Simulation summary

Cu6Zn3Sn3Se4S8 (space group Cm) / r²SCAN / stiffness coefficient c44: 41.4 GPa / stiffness coefficient c55: 40.5 GPa / stiffness coefficient c66: 17.2 GPa / stiffness coefficient c15: 0.0 GPa / stiffness coefficient c25: 0.0 GPa / stiffness coefficient c35: -0.2 GPa
Cr3CoIr4 (space group I4/mmm) / r²SCAN / stiffness coefficient c11: 406 GPa / stiffness coefficient c12: 163 GPa / stiffness coefficient c13: 179 GPa / stiffness coefficient c33: 373 GPa / stiffness coefficient c44: 209 GPa / stiffness coefficient c66: 222 GPa
YGaAl (space group Pnma) / r²SCAN / stiffness coefficient c44: 68.4 GPa / stiffness coefficient c55: 63.0 GPa / stiffness coefficient c66: 69.5 GPa
Bi3SbSe6 (space group P2_1/m) / r2SCAN+rVV10 / stiffness coefficient c46: 4.3 GPa
K4ZnAs2 (space group R-3m) / r2SCAN+rVV10 / stiffness coefficient c11: 32.0 GPa / stiffness coefficient c12: 10.7 GPa / stiffness coefficient c13: 7.8 GPa / stiffness coefficient c33: 44.2 GPa / stiffness coefficient c44: 4.2 GPa / stiffness coefficient c14: -0.2 GPa
K2ZrTe3 (space group P21/c) / r2SCAN+rVV10 / stiffness coefficient c44: 5.9 GPa / stiffness coefficient c55: 10.1 GPa / stiffness coefficient c66: 11.7 GPa / stiffness coefficient c15: 5.6 GPa / stiffness coefficient c25: 1.5 GPa / stiffness coefficient c35: 0.1 GPa
TiV3O8 (space group Cc) / r2SCAN+U / stiffness coefficient c46: 4.6 GPa
BaSr4O5 (space group C2/m) / r²SCAN / stiffness coefficient c11: 155 GPa / stiffness coefficient c12: 56.2 GPa / stiffness coefficient c13: 54.0 GPa / stiffness coefficient c22: 158 GPa / stiffness coefficient c23: 50.1 GPa / stiffness coefficient c33: 160 GPa
AgGeO3 (space group Pmma) / r2SCAN+rVV10 / stiffness coefficient c11: 93.9 GPa / stiffness coefficient c12: 47.1 GPa / stiffness coefficient c13: 39.9 GPa / stiffness coefficient c22: 236 GPa / stiffness coefficient c23: 51.4 GPa / stiffness coefficient c33: 33.1 GPa
Y4GaTe3 (space group Cmmm) / r2SCAN+rVV10 / stiffness coefficient c11: 109 GPa / stiffness coefficient c12: 20.0 GPa / stiffness coefficient c13: 60.4 GPa / stiffness coefficient c22: 144 GPa / stiffness coefficient c23: 21.3 GPa / stiffness coefficient c33: 103 GPa
NbSe2Br2 (space group P-1) / r2SCAN+rVV10 / stiffness coefficient c24: -0.2 GPa / stiffness coefficient c25: 1.7 GPa / stiffness coefficient c26: 0.2 GPa / stiffness coefficient c34: -0.6 GPa / stiffness coefficient c35: -0.7 GPa / stiffness coefficient c36: 0.4 GPa
Ba13Nb14O42 (space group P-1) / r²SCAN / stiffness coefficient c44: 106 GPa / stiffness coefficient c55: 93.7 GPa / stiffness coefficient c66: 108 GPa / stiffness coefficient c14: 8.5 GPa / stiffness coefficient c15: -7.1 GPa / stiffness coefficient c16: -15.3 GPa
Co3Ge4 (space group C2/m) / r²SCAN / stiffness coefficient c11: 253 GPa / stiffness coefficient c12: 75.6 GPa / stiffness coefficient c13: 60.7 GPa / stiffness coefficient c22: 206 GPa / stiffness coefficient c23: 120 GPa / stiffness coefficient c33: 216 GPa
Sr3(BO3)2 (space group C2/m) / r²SCAN / stiffness coefficient c44: 20.7 GPa / stiffness coefficient c55: 57.7 GPa / stiffness coefficient c66: 27.7 GPa / stiffness coefficient c15: 34.1 GPa / stiffness coefficient c25: -2.1 GPa / stiffness coefficient c35: -4.0 GPa
V2CrCo3 (space group Cmmm) / r²SCAN / stiffness coefficient c44: 136 GPa / stiffness coefficient c55: 130 GPa / stiffness coefficient c66: 52.8 GPa
FeZrF6 (space group P-1) / r2SCAN+U / stiffness coefficient c44: 27.6 GPa / stiffness coefficient c55: 24.4 GPa / stiffness coefficient c66: 16.6 GPa / stiffness coefficient c14: 16.9 GPa / stiffness coefficient c15: -6.9 GPa / stiffness coefficient c16: -4.8 GPa